Calculated properties

At the r2SCAN level, the H-decorated V_P near the In-terminated interface of Al2O3 on InP(001) (2.0 Å into InP from interface 1 (cation-terminated top (001) face of InP, in contact with Al2O3)) (remark: one site in one model; includes a wider rearrangement of the stack; not checked against measurements) shows a binding energy (positive if bound) relative to interstitial H 9.1 Å into the InP (Fermi level at mid-gap of InP) of 0.77 eV and a binding energy (positive if bound) relative to interstitial H 9.1 Å into the InP (Fermi level at the CBM of InP) of 1.60 eV.